Formula, Space group, Method, Result
AuSnSe2, R-3m, DFT-r2SCAN, elastic constant C11 114 GPa; elastic constant C12 58.0 GPa; elastic constant C13 62.2 GPa; elastic constant C33 102 GPa; elastic constant C44 21.6 GPa; elastic constant C14 2.3 GPa
Sr3Ga2Al4, P-6m2, DFT-r2SCAN, g(EF) 0.35 per eV per atom
Heusler PrAg2In, -, DFT-r2SCAN, real part of the dielectric constant at a wavelength of 633 nm 0.84; imaginary relative permittivity (2nk) at 633 nm 24
TiPtGa2, "Cmcm, #63", DFT-r2SCAN, mean net atomic charge of Ti from Bader analysis 1.42 e; mean net atomic charge of Pt from Bader analysis -1.67 e; mean net atomic charge of Ga from Bader analysis 0.13 e
ZnGa3Al12, "P4/mmm, #123", DFT-r2SCAN, interband contribution to ε2 at 3 eV 6.7; interband contribution to ε2 at 5 eV 1.3
Ba2IrCuGa6, "R-3m, #166", DFT-r2SCAN, reflectance dip wavelength 670 nm; reflectance at the local minimum of the reflection spectrum 52 %
MgNbRu2, "P4/mmm, #123", DFT-r2SCAN, spectral reflectance R(λ) at 450 nm 56 %; spectral reflectance R(λ) at 550 nm 55 %; spectral reflectance R(λ) at 633 nm 53 %; spectral reflectance R(λ) at 650 nm 53 %
AuSn5As4, I4/mmm, DFT-r2SCAN, shortest Sn–As distance 2.84 Å; shortest Au–Sn distance 2.87 Å
KNiRhF6, "Imma, #74", r2SCAN+U, hole effective mass along [010] 2.2 m_0
ordered Na1.5Li0.5TiO3, "C2/m, #12", DFT-r2SCAN, theoretical direct band gap 3.73 eV
Rb3La2YO6, "C2/m, #12", DFT-r2SCAN, electron occupation of the 4d subshell per yttrium atom 1.2; occupied Y 4d band center relative to the valence band maximum -1.39 eV; electron occupation of the 2p subshell per oxygen atom 5.0; occupied O 2p band center relative to the valence band maximum -0.96 eV
VOF3, P21/c, r2SCAN+rVV10, electron occupation of the 3d subshell per vanadium atom 2.7; occupied V 3d band center relative to the valence band maximum -3.32 eV; electron occupation of the 2p subshell per oxygen atom 4.5; occupied O 2p band center relative to the valence band maximum -1.83 eV; electron occupation of the 2p subshell per fluorine atom 5.4; occupied F 2p band center relative to the valence band maximum -2.33 eV
ordered Zr2.5Ti0.5Zn2, "P4/mmm, #123", DFT-r2SCAN, "electron occupation of the 4d subshell per zirconium atom 3.4; zirconium 4d band centre (filled states only, Fermi level at zero) -1.52 eV; electron occupation of the 3d subshell per titanium atom 2.9; titanium 3d band centre (filled states only, Fermi level at zero) -0.94 eV; electron occupation of the 3d subshell per zinc atom 9.9; zinc 3d band centre (filled states only, Fermi level at zero) -7.19 eV"
Na6CdBr6Cl2, "Fm-3m, #225", r2SCAN+rVV10, ratio of bulk modulus to shear modulus 1.65; longitudinal speed of sound 3.41 km/s; vt 1.98 km/s; Debye sound velocity vD 2.19 km/s; Debye temperature θD 221 K; κ_min 0.47 W/(m·K)
ZnGa2TeSe3, P1, r2SCAN+rVV10, electron occupation of the 3d subshell per zinc atom 10; occupied Zn 3d band center relative to the valence band maximum -6.73 eV; electron occupation of the 4s subshell per gallium atom 1.1; occupied Ga 4s band center relative to the valence band maximum -7.22 eV; electron occupation of the 4p subshell per gallium atom 1.8; electron occupation of the 5s subshell per tellurium atom 1.7
La4Ni4Bi3Sb5, "P-4m2, #115", r2SCAN+rVV10, formation energy from the elements -0.82 eV per atom